formula & symmetry & method & remark & result \\
\hline
Li4PmDy3Se8 & R-3m & r2SCAN shifted to the HSE06 gap & 4f levels left out & theoretical onset above band gap 1.06 eV; onset of direct absorption at 10 per μm 3.42 eV; direct absorption at 589 nm 0.00 per μm; efficiency of an ideal solar cell 0.5 μm thick by direct absorption 2.3 % \\
Ag2CuBr3 & P3m1 & r2SCAN+rVV10 shifted to the HSE06 gap & - & theoretical onset above band gap 0.03 eV; onset of direct absorption at 10 per μm 3.94 eV; direct absorption at 589 nm 2.1 per μm; efficiency of an ideal solar cell 0.5 μm thick by direct absorption 22.1 % \\
YPuS3 & Pnma & r2SCAN shifted to the HSE06 gap & - & theoretical onset above band gap 0.12 eV; onset of direct absorption at 10 per μm 1.59 eV; direct absorption at 589 nm 6.9 per μm; efficiency of an ideal solar cell 0.5 μm thick by direct absorption 28.1 % \\
CsRb3Ag2Bi2 & Pm & r2SCAN+rVV10 shifted to the HSE06 gap & - & theoretical onset above band gap 0.50 eV; onset of direct absorption at 10 per μm 2.17 eV; direct absorption at 589 nm 7.3 per μm; efficiency of an ideal solar cell 0.5 μm thick by direct absorption 18.7 % \\
RaLaCoIrO6 & P1 & r2SCAN+U shifted to the HSE06 gap & - & theoretical onset above band gap 0.02 eV; onset of direct absorption at 10 per μm 1.42 eV; direct absorption at 589 nm 11 per μm; efficiency of an ideal solar cell 0.5 μm thick by direct absorption 32.1 % \\
Na2Pb2US6 & C2/m & r2SCAN+rVV10 shifted to the HSE06 gap & - & theoretical onset above band gap 0.53 eV; onset of direct absorption at 10 per μm 2.63 eV; direct absorption at 589 nm 0.15 per μm; efficiency of an ideal solar cell 0.5 μm thick by direct absorption 12.5 % \\
KBa4Bi3O & I4/mcm & r2SCAN+rVV10 shifted to the HSE06 gap & - & theoretical onset above band gap 0.23 eV; onset of direct absorption at 10 per μm 2.16 eV; direct absorption at 589 nm 5.0 per μm; efficiency of an ideal solar cell 0.5 μm thick by direct absorption 23.7 % \\
CrTe2I & C2/m & r2SCAN+rVV10 shifted to the HSE06 gap & - & theoretical onset above band gap 0.28 eV; onset of direct absorption at 10 per μm 1.52 eV; direct absorption at 589 nm 29 per μm; efficiency of an ideal solar cell 0.5 μm thick by direct absorption 24.0 % \\
Pb2PdO6 & Pnnm & r2SCAN shifted to the HSE06 gap & - & theoretical onset above band gap 0.80 eV; onset of direct absorption at 10 per μm 2.99 eV; direct absorption at 589 nm 0.42 per μm; efficiency of an ideal solar cell 0.5 μm thick by direct absorption 11.5 % \\
CeThN3H & P3m1 & r2SCAN shifted to the HSE06 gap & - & theoretical onset above band gap 0.20 eV; onset of direct absorption at 10 per μm 2.47 eV; direct absorption at 589 nm 0.00 per μm; efficiency of an ideal solar cell 0.5 μm thick by direct absorption 12.7 % \\
Sr2NbMoO6 & P2_1/c & r2SCAN+U shifted to the HSE06 gap & - & theoretical onset above band gap 0.96 eV; onset of direct absorption at 10 per μm 2.53 eV; direct absorption at 589 nm 0.14 per μm; efficiency of an ideal solar cell 0.5 μm thick by direct absorption 9.4 % \\
Ba2MgP2 & Ibam & r2SCAN+rVV10 shifted to the HSE06 gap & - & theoretical onset above band gap 0.06 eV; onset of direct absorption at 10 per μm 2.42 eV; direct absorption at 589 nm 4.7 per μm; efficiency of an ideal solar cell 0.5 μm thick by direct absorption 29.4 % \\
Ba3SrRu2O9 & P-3m1 & r2SCAN shifted to the HSE06 gap & - & theoretical onset above band gap 0.34 eV; onset of direct absorption at 10 per μm 3.06 eV; direct absorption at 589 nm 0.00 per μm; efficiency of an ideal solar cell 0.5 μm thick by direct absorption 5.3 % \\
TlBiSeCl2 & Cmcm & r2SCAN+rVV10 shifted to the HSE06 gap & - & theoretical onset above band gap 0.11 eV; onset of direct absorption at 10 per μm 1.39 eV; efficiency of an ideal solar cell 0.5 μm thick by direct absorption 29.2 % \\
Cs2TeF7 & C2/c & r2SCAN shifted to the HSE06 gap & - & theoretical onset above band gap 0.12 eV; onset of direct absorption at 10 per μm 1.70 eV; direct absorption at 589 nm 0.00 per μm; efficiency of an ideal solar cell 0.5 μm thick by direct absorption 2.8 % \\
CaPuI6 & R-3 & r2SCAN+rVV10 shifted to the HSE06 gap & - & theoretical onset above band gap 0.01 eV; onset of direct absorption at 10 per μm 1.38 eV; direct absorption at 589 nm 10 per μm; efficiency of an ideal solar cell 0.5 μm thick by direct absorption 32.7 % \\
K2AuBi & Cmcm & r2SCAN+rVV10 shifted to the HSE06 gap & - & theoretical onset above band gap 0.35 eV; onset of direct absorption at 10 per μm 2.10 eV; direct absorption at 589 nm 11 per μm; efficiency of an ideal solar cell 0.5 μm thick by direct absorption 21.9 % \\
BiSnS2Cl & C2/m & r2SCAN shifted to the HSE06 gap + SOC & - & theoretical onset above band gap 0.34 eV; onset of direct absorption at 10 per μm 1.28 eV; direct absorption at 589 nm 24 per μm; efficiency of an ideal solar cell 0.5 μm thick by direct absorption 16.4 % \\
Ba2Sr2Y2Cu6O13 & Fmm2 & r2SCAN shifted to the HSE06 gap & - & theoretical onset above band gap 0.17 eV; onset of direct absorption at 10 per μm 2.71 eV; direct absorption at 589 nm 0.00 per μm; efficiency of an ideal solar cell 0.5 μm thick by direct absorption 15.3 % \\
Li5CrI8 & Cmmm & r2SCAN+U+rVV10 shifted to the HSE06 gap & - & theoretical onset above band gap 0.19 eV; onset of direct absorption at 10 per μm 2.37 eV; direct absorption at 589 nm 0.00 per μm; efficiency of an ideal solar cell 0.5 μm thick by direct absorption 15.9 % \\
Hf2Pd2GaSb & I-42d & r2SCAN shifted to the HSE06 gap & - & theoretical onset above band gap 0.47 eV; onset of direct absorption at 10 per μm 1.61 eV; direct absorption at 589 nm 36 per μm; efficiency of an ideal solar cell 0.5 μm thick by direct absorption 14.0 % \\
AcIrH4 & C2/c & r2SCAN shifted to the HSE06 gap + SOC & - & theoretical onset above band gap 0.00 eV; onset of direct absorption at 10 per μm 2.37 eV; efficiency of an ideal solar cell 0.5 μm thick by direct absorption 22.4 % \\
AlSiP & P3m1 & r2SCAN shifted to the HSE06 gap & - & theoretical onset above band gap 1.05 eV; onset of direct absorption at 10 per μm 3.21 eV; direct absorption at 589 nm 0.00 per μm; efficiency of an ideal solar cell 0.5 μm thick by direct absorption 4.8 % \\
C18H13ClN2O2 & P-1 & r2SCAN+rVV10 shifted to the HSE06 gap & - & theoretical onset above band gap 0.09 eV; onset of direct absorption at 10 per μm 2.67 eV; direct absorption at 589 nm 0.00 per μm; efficiency of an ideal solar cell 0.5 μm thick by direct absorption 10.5 % \\
AlSiSe3 & P-31m & r2SCAN+rVV10 shifted to the HSE06 gap & - & theoretical onset above band gap 0.48 eV; onset of direct absorption at 10 per μm 3.32 eV; direct absorption at 589 nm 0.00 per μm; efficiency of an ideal solar cell 0.5 μm thick by direct absorption 3.7 % \\
TbY3S6 & P2_1/m & r2SCAN shifted to the HSE06 gap & 4f levels left out & theoretical onset above band gap 0.63 eV; onset of direct absorption at 10 per μm 3.71 eV; direct absorption at 589 nm 0.014 per μm; efficiency of an ideal solar cell 0.5 μm thick by direct absorption 8.7 % \\
Cu2MnGeS4 & I-42m & r2SCAN shifted to the HSE06 gap & - & theoretical onset above band gap 0.03 eV; onset of direct absorption at 10 per μm 2.76 eV; direct absorption at 589 nm 4.1 per μm; efficiency of an ideal solar cell 0.5 μm thick by direct absorption 23.4 % \\
YTcO4Br & C2/m & r2SCAN shifted to the HSE06 gap & - & theoretical onset above band gap 0.88 eV; onset of direct absorption at 10 per μm 3.52 eV; direct absorption at 589 nm 0.39 per μm; efficiency of an ideal solar cell 0.5 μm thick by direct absorption 14.6 % \\
CsNiThSe3 & P-1 & r2SCAN+rVV10 shifted to the HSE06 gap & - & theoretical onset above band gap 0.00 eV; onset of direct absorption at 10 per μm 1.87 eV; efficiency of an ideal solar cell 0.5 μm thick by direct absorption 26.0 % \\
Nb3O2Cl5 & Pnnm & r2SCAN shifted to the HSE06 gap & - & theoretical onset above band gap 0.04 eV; onset of direct absorption at 10 per μm 2.25 eV; direct absorption at 589 nm 7.2 per μm; efficiency of an ideal solar cell 0.5 μm thick by direct absorption 25.1 % \\
Cs2K2CdAs2 & R-3m & r2SCAN+rVV10 shifted to the HSE06 gap & - & theoretical onset above band gap 0.85 eV; onset of direct absorption at 10 per μm 2.34 eV; direct absorption at 589 nm 2.4 per μm; efficiency of an ideal solar cell 0.5 μm thick by direct absorption 13.2 % \\
K6Po2O & P-3m1 & r2SCAN+rVV10 shifted to the HSE06 gap & - & theoretical onset above band gap 0.04 eV; onset of direct absorption at 10 per μm 3.06 eV; direct absorption at 589 nm 0.35 per μm; efficiency of an ideal solar cell 0.5 μm thick by direct absorption 18.7 % \\